Simulation summary

niobium phosphide (space group P6̄m2, No. 187), lattice parameters set to MoP values | DFT (PBEsol) | DOS within ~0.2 eV of EF: 0.287 states/eV per atom | mean carrier speed at the Fermi energy: 3.733 10⁵ m/s | Hill shear modulus: 133.4 GPa | VRH-averaged elastic modulus E: 347.3 GPa | elastic constant C11: 354.8 GPa | elastic constant C12: 211.9 GPa
NaLiS₂ (space group P3m1, No. 156) | DFT (PBEsol) | formation enthalpy: -0.9 eV atom⁻¹
AlPTe₄ (space group I222, No. 23) | r2SCAN meta-GGA | DOS within ~0.2 eV of EF: 0.124 states/eV per atom
Pd₂Au₃Ag (space group C2/m, No. 12) | r2SCAN meta-GGA | volume: 17 Å3/atom